Calculated properties

DFT-PBE run on La3Ti2AlO9 in P-3m1, +4.5% shear strain between [0001] and [11-20] finished: magnetic moment per atom = 0.1 μ_B/atom
DFT (r2SCAN) run on PdCo10Fe3 in P3m1 finished: magnetic moment per atom = 1.8 μ_B/atom
DFT-PBEsol run on B20 manganese monosilicide finished: magnetic moment per atom = 0.5 μ_B/atom [lab value: saturation moment per atom = 0.2 μB (B20, spontaneous moment per Mn; helimagnetic in zero field)]
DFT (r2SCAN) run on VWS4 in P-6m2 finished: magnetic moment per atom = 0.2 μ_B/atom